## monoclinic (P21/c) HfO2 with Al on 12.5% of the cation sites, Si on 6.25% of the cation sites and compensating vacancies on 3.12% of the O sites, stress-free, one quasi-random Hf26Al4Si2O62 cell
r²SCAN+rVV10 results
mean Bader charge of Al: 2.59 e
mean Bader charge of Hf: 2.72 e
mean Bader charge of Si: 3.30 e
mean Bader charge of O: -1.41 e

## amorphous oxide with a metal composition of In:Ga:Zn = 1:1:4, O vacancy (charge +1; the missing O was bonded to 1 In and 2 Zn; nearest metals Zn at 1.6 Å, Zn at 1.7 Å, Zn at 2.7 Å, In at 3.0 Å and In at 3.1 Å)
LAK on r²SCAN geometries results
remark: not checked against measurements; a learned potential made the glass; it may ionize in a larger cell; this form is never the stable one in HSE06
standard deviation of the whole ESR pattern from In, Ga and H hyperfine splittings: 6.8 mT
standard deviation of the whole ESR pattern from In, Ga and H hyperfine splittings (without the nucleus that adds most): 4.8 mT
participation ratio of the spin (as a share of a cell of about 160 atoms): 0.055

## InGaZnO4 (amorphous, low density, 5.24 g/cm³), O atom (bonded to 1 Ga and 2 Zn; 3.78 Å from the defect) at an O vacancy (charge +2; the missing O was bonded to 2 Ga and 1 Zn; nearest metals Ga at 2.2 Å, Zn at 2.3 Å, Ga at 2.6 Å, Zn at 3.0 Å and Ga at 3.3 Å)
DFT-r2SCAN results
remark: such values missed their lab check; a learned potential made the glass; the structure isn't a minimum in HSE06; includes a lasting rearrangement of the glass
quadrupole coupling C_Q of ¹⁷O: 5.62 MHz
field-gradient asymmetry η: 0.11

## a vacancy of Mo beside an adatom of H in free-standing monolayer 2H-MoSe2
r²SCAN+rVV10+SOC results
remark: such values missed their lab check
transition level above valence band (-1/-2): 1.74 eV
transition level below conduction band (-1/-2): -0.28 eV
transition level relative to the vacuum level (-1/-2): -3.74 eV

## nitrogen–aluminum neutral-atom pair in isolation, state: lowest found, energy reference: free atoms
scalar-relativistic CCSD(T) results
remark: not checked against measurements
interaction energy (1.3 Å apart): 2.588 eV
interaction energy (1.4 Å apart): 0.212 eV
interaction energy (1.5 Å apart): -0.994 eV

## Zn and Ti co-doped wurtzite AlN (25% and 25% of cation sites, respectively), 0 GPa, Al24Zn12Ti12N48 quasirandom supercell, single configuration
DFT-PBEsol results
static permittivity perpendicular to c (at fixed strain): 11.62
static permittivity along c (at fixed strain): 14.27

## CHOH on the (110) surface of molybdenum precovered with 5.3 chlorine atoms per nm², lateral cell area: 1.12 nm²
rev-vdW-DF2 results
net Bader charge on the adsorbate: -0.63 e
work function change on adsorption: 0.07 eV
highest harmonic wavenumber of the adsorbate: 3602 cm-1

## gaseous GeMe(OMe)3, name: trimethoxy(methyl)germane
ωB97X-D3(BJ) results
zero-point energy: 4.463 eV

## SiO2/Si0.75Ge0.25(001) strained to Si, O atom (bonded to 2 Si at 1.57 to 1.74 Å with an angle of 152°; 3.2 Å from the defect's centre; 2.2 Å into the amorphous SiO2 from the interface) at interstitial H (charge -1; 4.3 Å into the amorphous SiO2 from the interface) in a stack
r²SCAN ΔSCF on HSE06 geometries results
remark: atoms' shifts narrowly missed their lab check; one small model of the interface; the alloy is an ordered stand-in
core-level O 1s binding-energy shift (relative to the mean line inside the amorphous SiO2 without the defect): -2.29 eV

## amorphous In-Ga-O with In:Ga = 3:1, O atom (neighbours Ga at 1.86 Å (which has 3 O), In at 2.21 Å (6 O), In at 2.27 Å (5 O); 3.04 Å from the defect) at an O vacancy (charge +1; the missing O was bonded to 2 In and 1 Ga; nearest metals Ga at 1.8 Å, In at 2.5 Å, In at 2.6 Å, Ga at 2.9 Å and In at 3.6 Å)
HSE06 on r²SCAN geometries results
remark: not checked against measurements; a learned potential made the glass; it may ionize in a larger cell; this form is never the stable one in HSE06
isotropic ¹⁷O hyperfine coupling: -44.8 MHz
principal ¹⁷O hyperfine value (smallest in size): -33.0 MHz
principal ¹⁷O hyperfine value (middle in size): -33.6 MHz
principal ¹⁷O hyperfine value (largest in size): -67.9 MHz

## a-TiO2 with a surface OH coverage of 4.1 per nm², reaction Mo(MeCp)(CO)2(NO) → Mo(MeCp)(CO)(NO)* + CO (Mo(MeCp)(CO)2(NO) = dicarbonyl(methylcyclopentadienyl)(nitrosyl)molybdenum), slab cell with a surface area of 1.46 nm²
rev-vdW-DF2//r²SCAN+rVV10 results
remark: r2SCAN+rVV10 missed its lab check on barriers; one patch of a glass that a learned potential made
activation barrier (from the adsorbed state): 1.39 eV
transition-state energy (relative to the separated reactants): 0.58 eV

## HF attack on a SiH2(OH)-SnH3 cluster representing SiGeSn with Si–Sn bond rupture in aqueous medium, 3 additional explicit H₂O, etchant at 1 mol L⁻¹, alternative pathway (direct, no adduct) rather than the lowest found
DLPNO-CCSD(T)/CBS//B3LYP-D4 plus ωB97M-V/SMD solvation results
remark: this method missed its lab check
Gibbs energy barrier at 25 °C (largest rise from the reactants or any minimum reached first): 69.6 kJ/mol

## clean TiN(100), reaction MoCl5 → MoCl4* + Cl* at a full inhibitor layer of HCOOH (bound by HCOOH → CHO2* + ½ H2; 5.6 per nm²), in-plane cell area 1.78 nm², pressure of the gas 10 Pa
transition-state theory on rev-vdW-DF2//r²SCAN+rVV10 results
remark: not checked against measurements; a product has no bond to the surface, and might desorb; each molecule is taken to wait as the bound ion; its electronic state is in doubt; no saddle was found; the adsorbed precursor is ionized, so this holds only at about one per cell; the product can fall back, so it assumes a further step that takes 1 s; the products lie above the transition state; with estimated vibrations
log10 of the net rate per site in s⁻¹, ignoring competing reactions (250 °C): -22.6
log10 of the net rate per site in s⁻¹, ignoring competing reactions (400 °C): -20.9
log10 of the net rate per site in s⁻¹, ignoring competing reactions (550 °C): -19.8

## lithium–tungsten neutral-atom pair in isolation, state: lowest found, energy reference: free atoms
scalar-relativistic PBE0 results
remark: not checked against measurements
interaction energy (0.125 Å apart): 9298.9 eV
interaction energy (0.15 Å apart): 6631.4 eV
interaction energy (0.2 Å apart): 3663.6 eV
interaction energy (0.25 Å apart): 2219.9 eV
interaction energy (0.3 Å apart): 1447.4 eV
interaction energy (0.35 Å apart): 990.1 eV

## AlRu (space group Pm-3m, No. 221), Pt substituting for Al at the (110) antiphase boundary, fault vector 1/2[1-11], slid laterally off the ideal configuration
RPBE on r²SCAN geometries results
remark: not checked against measurements
segregation energy (on the site nearest the fault plane, negative if bound): -0.422 eV

## gas-phase dissociative ionization e⁻ + PhPO3H2 → Ph + PO(OH)2⁺ + 2 e⁻, parent molecule: phenylphosphonic acid
B2GP-PLYP-D3(BJ)//ωB97X-D3(BJ) results
remark: not checked against measurements
thermochemical threshold energy at 0 K: 12.42 eV

## gas-phase ligand-exchange reaction WO2Cl2 + BH3 → WH(O)2Cl + BH2Cl
ωB97M-V//ωB97X-D3(BJ) results
remark: not checked against measurements
reaction enthalpy at 298 K: 23.6 kJ/mol
Gibbs energy of reaction at 100 °C and 1 bar: 14.9 kJ/mol
Gibbs energy of reaction at 200 °C and 1 bar: 12.6 kJ/mol
Gibbs energy of reaction at 300 °C and 1 bar: 10.4 kJ/mol
Gibbs energy of reaction at 400 °C and 1 bar: 8.1 kJ/mol

## β-phase Si3N4(0001) with 6.0 nm⁻² NH2 and 6.0 nm⁻² NH, with 6.0 nm⁻² NH2 exchanged for Cl, A = 1.50 nm² per surface cell
HSE06//r²SCAN+rVV10 results
highest occupied level of the slab (relative to vacuum): -7.08 eV
lowest unoccupied level of the slab (relative to vacuum): -2.04 eV

## gas-phase reaction GaEt3(NHMe2) → GaEt3 + HNMe2
a collision-limit estimate on ωB97M(2)//PBE0-D3(BJ) results
remark: not checked against measurements
log10 of an upper bound on the high-pressure rate constant in s⁻¹ (200 °C): 9.1
log10 of an upper bound on the high-pressure rate constant in s⁻¹ (300 °C): 10.7
log10 of an upper bound on the high-pressure rate constant in s⁻¹ (400 °C): 11.8

## the gas-phase dissociative ionization e⁻ + InF2(OH) → InF(OH)⁺ + F + 2 e⁻
r²SCAN-D4//ωB97X-D3(BJ) results
remark: not checked against measurements
thermochemical threshold energy at 0 K: 12.79 eV

## zincite (ZnO), (F_O–Cu_Zn) defect complex, charge +1, spin 1/2, about Cs symmetry, nucleus: O with 4 Zn at 1.97 to 1.98 Å, 5.05 Å from the atom with the most spin
r²SCAN on HSE06 geometries results
quadrupole coupling eQVzz/h of ¹⁷O: -0.47 MHz
net spin on the atom (in its Voronoi cell): 0.007 electrons

## Ge(110) surface with all other sites capped by H, band of the umbrella of SiH3 bonded to Ge (one mode per cell) at the reacting site after the step SiH4(g) → SiH3* + H* (at two bonded surface atoms (bare Ge and bare Ge)), A_cell = 1.4 nm²
r²SCAN+rVV10 results
remark: not checked against measurements; this method's intensities are noisy on Si and Ge, and weak ones by twofold or more; the product may have lower forms
infrared intensity (per cell, field normal to the surface): 100 km/mol

## wurtzite GaN (space group P63mc, No. 186), F_N center, charge state +2, free-carrier scattering neglected, defect concentration 1 × 10²⁰ cm⁻³, directionally averaged
HSE06 (partly with r²SCAN force constants) + T-matrix and Boltzmann transport results
remark: the same calculation in r2SCAN missed its lab check on dopants that give free carriers; the defect's scattering is probably a little low
lattice thermal conductivity at 300 K (with only the defect's force-constant change): 119 W/(m K)

## gaseous CrI, name: chromium monoiodide
ωB97M-V//ωB97X-D3(BJ) results
remark: not checked against measurements; includes a large, rough spin-orbit shift
vertical ionization energy: 7.97 eV
adiabatic ionization energy: 7.96 eV

## GaMe3 adsorbed on Si(100)-(2×1), with one F on each dimer atom, coverage 0.85 per nm², reacted: split into GaC2H6 (on Si) and CH3 (on Si), 1 Ga-C bond opened
HSE06-D3//r²SCAN+rVV10 results
remark: not checked against measurements; other products may be lower
reactive adsorption energy from the gas (negative if exothermic): -1.16 eV

## SiClF* dissociation to SiCl* + F* on Si-terminated PtSi(011) (cell axes ordered b < a < c)
rev-vdW-DF2 results
F-Si distance in the transition state (breaking bond): 2.13 Å
magnitude of the transition state's imaginary frequency (rigid slab): 109 cm-1
net Bader charge on the adsorbate in the transition state: 0.10 e
zero-point correction to the forward barrier: -0.02 eV

## gas-phase reaction Al(CH3CH(CH3)O)(CH3)2 + SiH(OSiH3)3 → AlH(CH3CH(CH3)O)(CH3) + Si(CH3)(OSiH3)3, second reactant: a molecular model of a hydride; surface modeled: silica
transition-state theory with Eckart tunneling on PBE0-D3(BJ)//ωB97X-D3(BJ) results
remark: not checked against measurements
log10 of the rate constant in cm³ molecule⁻¹ s⁻¹ (100 °C, high-pressure limit): -28.6
log10 of the rate constant in cm³ molecule⁻¹ s⁻¹ (200 °C, high-pressure limit): -26.3
log10 of the rate constant in cm³ molecule⁻¹ s⁻¹ (300 °C, high-pressure limit): -24.7
log10 of the rate constant in cm³ molecule⁻¹ s⁻¹ (400 °C, high-pressure limit): -23.5

## aqueous [MoO2(C3H3O4)2(H2O)], distorted octahedral, singlet, ligand bound by 3 carboxyl O, protonated at carboxyl O ×2; ligand, in any protonation state: malonate
B3LYP-D4/C-PCM with no outer waters results
O-H bond length of the most positive H: 0.979 Å
zero-point energy: 433.6 kJ/mol
coordination number of Mo: 6

## gas-phase dissociation IrMeCl3 → IrMeCl2 + Cl
r²SCAN-D4//ωB97X-D3(BJ) results
remark: not checked against measurements
bond dissociation energy at 0 K: 2.56 eV

## SnNb3S6 (space group P63/mcm), r2SCAN structure
HSE06 + Boltzmann transport with a constant mean free path results
remark: the same calculation in r2SCAN missed its lab check; so anisotropic that a polycrystal's value can lie far from the mean; numerically unsure, as it hardly conducts in one direction
ordinary weak-field Hall coefficient at 295 K (negative if electron-like) (field along a): 10.5 ×10⁻¹⁰ m³/C
ordinary weak-field Hall coefficient at 295 K (negative if electron-like) (field along c): 15.9 ×10⁻¹⁰ m³/C
ordinary weak-field Hall coefficient at 295 K (negative if electron-like) (averaged over directions): 12.3 ×10⁻¹⁰ m³/C

## the gas-phase reaction Al(CH3)3 + Si(NH2)(OSiH3)3 → Al(CH3)2(NH2) + Si(CH3)(OSiH3)3, second reactant: a molecular model of an amino group on oxide; surface modeled: silicon oxynitride
ωB97M-V//ωB97X-D3(BJ) results
remark: not checked against measurements
activation enthalpy at 298 K (from separated reactants, singlet path): 19.0 kJ/mol

## vanadium–arsenic neutral-atom pair in isolation, state: lowest found, energy reference: free atoms
scalar-relativistic ωB97M-V results
remark: not checked against measurements
interaction energy (1.2 Å apart): 42.52 eV
interaction energy (1.3 Å apart): 26.71 eV
interaction energy (1.4 Å apart): 16.67 eV
interaction energy (1.5 Å apart): 10.11 eV
interaction energy (1.6 Å apart): 5.459 eV
interaction energy (1.8 Å apart): 0.420 eV